r²SCAN run on CaTm₃Mn₄C₄ (#115) finished: spin polarisation of a current along its best direction = 50 %, largest altermagnetic splitting = 1.81 eV, mean altermagnetic splitting = 0.691 eV, lead of the best altermagnetic order over the best other = 39.7 meV per magnetic atom
r²SCAN+U run on TiV₂O₅ (#9) (remark: not an altermagnet) finished: spin polarisation of a current along its best direction = 0.00 %, largest altermagnetic splitting = 0.00 eV, mean altermagnetic splitting = 0.000 eV
r²SCAN+U run on V₃As₂O₉ (#100) finished: spin polarisation of a current along its best direction = 0.00 %, largest altermagnetic splitting = 0.00 eV, mean altermagnetic splitting = 0.000 eV, lead of the best altermagnetic order over the best other = -0.7 meV per magnetic atom
r²SCAN+U run on MnFe₃O₂(PO₄)₂ (#5) (remark: not an altermagnet) finished: spin polarisation of a current along its best direction = 0.00 %, largest altermagnetic splitting = 0.00 eV, mean altermagnetic splitting = 0.000 eV
r²SCAN+U run on SrCoO(AsO₄) (#15) (remark: not an altermagnet) finished: spin polarisation of a current along its best direction = 0.00 %, largest altermagnetic splitting = 0.00 eV, mean altermagnetic splitting = 0.000 eV
r²SCAN run on GaTcO₄ (#109) (remark: not an altermagnet) finished: spin polarisation of a current along its best direction = 0.00 %, largest altermagnetic splitting = 0.00 eV, mean altermagnetic splitting = 0.000 eV
r²SCAN run on YCr2ZrO6 (P21) (remark: not an altermagnet) finished: spin polarisation of a current along its best direction = 0.00 %, largest altermagnetic splitting = 0.00 eV, mean altermagnetic splitting = 0.000 eV
r²SCAN run on CrVBO₅ (#15) (remark: not an altermagnet) finished: spin polarisation of a current along its best direction = 0.00 %, largest altermagnetic splitting = 0.00 eV, mean altermagnetic splitting = 0.000 eV
r²SCAN+U run on Rb₂CrCl₅·H₂O (#62) (remark: not an altermagnet, but too close in energy to one to be ranked) finished: spin polarisation of a current along its best direction = 0.00 %, largest altermagnetic splitting = 0.00 eV, mean altermagnetic splitting = 0.000 eV
r²SCAN run on Gd2SiO5 (P21/c) (remark: not an altermagnet, but too close in energy to one to be ranked) finished: spin polarisation of a current along its best direction = 0.00 %, largest altermagnetic splitting = 0.00 eV, mean altermagnetic splitting = 0.000 eV
r²SCAN+U run on BaCeCl5 (C2/c) (remark: not an altermagnet) finished: spin polarisation of a current along its best direction = 0.00 %, largest altermagnetic splitting = 0.00 eV, mean altermagnetic splitting = 0.000 eV
r²SCAN+U run on iron(III) titanate (Fe₂TiO₅) (#15) (remark: not an altermagnet) finished: spin polarisation of a current along its best direction = 0.00 %, largest altermagnetic splitting = 0.00 eV, mean altermagnetic splitting = 0.000 eV
r²SCAN+U run on KFeF4 (Pnma) finished: spin polarisation of a current along its best direction = 0.00 %, largest altermagnetic splitting = 0.00 eV, mean altermagnetic splitting = 0.000 eV, lead of the best altermagnetic order over the best other = 0.0 meV per magnetic atom
r²SCAN run on Hg-1201 (Ba₂CuHgO₄) (#123) finished: spin polarisation of a current along its best direction = 0.00 %, largest altermagnetic splitting = 0.00 eV, mean altermagnetic splitting = 0.000 eV
r²SCAN run on Rb₆Co₂O₇ (#14) finished: spin polarisation of a current along its best direction = 0.00 %, largest altermagnetic splitting = 0.00 eV, mean altermagnetic splitting = 0.000 eV, lead of the best altermagnetic order over the best other = -171.5 meV per magnetic atom
r²SCAN run on strontium pernitride (SrN₂) (#139) (remark: not an altermagnet) finished: spin polarisation of a current along its best direction = 0.00 %, largest altermagnetic splitting = 0.00 eV, mean altermagnetic splitting = 0.000 eV
r²SCAN run on AlRuO₄ (#113) (remark: not an altermagnet) finished: spin polarisation of a current along its best direction = 0.00 %, largest altermagnetic splitting = 0.00 eV, mean altermagnetic splitting = 0.000 eV
r²SCAN+U run on Mn₂O(PO₄) (#15) (remark: not an altermagnet, but too close in energy to one to be ranked) finished: spin polarisation of a current along its best direction = 0.00 %, largest altermagnetic splitting = 0.00 eV, mean altermagnetic splitting = 0.000 eV
r²SCAN+U run on Cr₃Nb₂WO₁₂ (#109) finished: spin polarisation of a current along its best direction = 0.00 %, largest altermagnetic splitting = 0.00 eV, mean altermagnetic splitting = 0.000 eV, lead of the best altermagnetic order over the best other = -8.4 meV per magnetic atom
r²SCAN+U run on Ni₇(TeO₃)₆Cl₂ (#148) finished: spin polarisation of a current along its best direction = 0.00 %, largest altermagnetic splitting = 0.00 eV, mean altermagnetic splitting = 0.000 eV
r²SCAN run on LuCo (#141) finished: spin polarisation of a current along its best direction = 10 %, largest altermagnetic splitting = 1.99 eV, mean altermagnetic splitting = 0.289 eV, lead of the best altermagnetic order over the best other = 36.0 meV per magnetic atom
r²SCAN run on BiRuO₄ (#13) (remark: not an altermagnet) finished: spin polarisation of a current along its best direction = 0.00 %, largest altermagnetic splitting = 0.00 eV, mean altermagnetic splitting = 0.000 eV
r²SCAN run on ErFe4Si2 (Pnnm) (remark: not an altermagnet) finished: spin polarisation of a current along its best direction = 0.00 %, largest altermagnetic splitting = 0.00 eV, mean altermagnetic splitting = 0.000 eV
r²SCAN+U run on FeTiO₃F (#9) (remark: not an altermagnet, but too close in energy to one to be ranked) finished: spin polarisation of a current along its best direction = 0.00 %, largest altermagnetic splitting = 0.00 eV, mean altermagnetic splitting = 0.000 eV